Computed values

| formula | theory | remark | vacancy-mediated migration barrier of substitutional Co on Cu sites along [001], as an Co–vacancy pair [eV] | vacancy-mediated migration barrier of substitutional Co on Cu sites along [1-50], as an Co–vacancy pair [eV] | activation energy for migration of the Co interstitial or interstitialcy along [001] [eV] | activation energy for migration of the Co interstitial or interstitialcy along [1-50] [eV] |
|---|---|---|---|---|---|---|
| Co diffusion along the Σ13 (510)[001] symmetric tilt grain boundary in fcc Cu | RPBE | the same calculation in r2SCAN missed its lab check | 0.72 | 1.17 | 0.26 | 1.50 |